Computed values

formula; functional; remark; effective metal work function [eV]
crystalline Hf3TiC4 gate on a-ZrO2; r2SCAN; "a learned potential made the glass; this method failed its lab check"; 4.386
crystalline Ag3Mo gate on a-HfO2; r2SCAN; "a learned potential made the glass; this method failed its lab check"; 4.190
largely disordered Lu3W gate on a-ZrO2, with 4.5 interfacial O atoms per nm²; r2SCAN; "a learned potential made the glass; this method failed its lab check"; 3.374
crystalline W gate on a-HfSiO4, with 2 interfacial O atoms per nm²; r2SCAN; "a learned potential made the glass; this method failed its lab check"; 4.369
crystalline TiZrC2 on amorphous HfO2; r2SCAN; "a learned potential made the glass; this method failed its lab check"; 4.629
MnTc gate on a-ZrO2; r2SCAN; "a learned potential made the glass; this method failed a lab check: effective work function on HfO₂"; 4.183
La gate on a-ZrO2; r2SCAN; "a learned potential made the glass; this method failed a lab check: effective work function on HfO₂"; 3.566
FeHf gate on a-HfO2; r2SCAN; "a learned potential made the glass; this method failed a lab check: effective work function on HfO₂"; 3.634
largely disordered Sc gate on a-ZrO2, with 7 interfacial O atoms per nm²; r2SCAN; "a learned potential made the glass; this method failed its lab check"; 3.288
crystalline Nb3Ru on amorphous HfO2 with 4.5 O/nm² between them; r2SCAN; "a learned potential made the glass; this method failed its lab check"; 4.089
crystalline TaTiN2 gate on a-Al2O3; r2SCAN; "a learned potential made the glass; this method failed its lab check"; 5.395
crystalline HfV gate on a-ZrO2, with 2 interfacial O atoms per nm²; r2SCAN; "a learned potential made the glass; this method failed its lab check"; 3.469
Zn3Al gate on a-HfO2; r2SCAN; "a learned potential made the glass; this method failed a lab check: effective work function on HfO₂"; 3.681
crystalline Mo3Cr on amorphous HfO2; r2SCAN; "a learned potential made the glass; this method failed its lab check"; 4.155
largely disordered Sc3W gate on a-Al2O3, with 4.5 interfacial O atoms per nm²; r2SCAN; "a learned potential made the glass; this method failed its lab check"; 3.192
crystalline Ru3Ni gate on a-ZrO2, with 2 interfacial O atoms per nm²; r2SCAN; "a learned potential made the glass; this method failed its lab check"; 4.635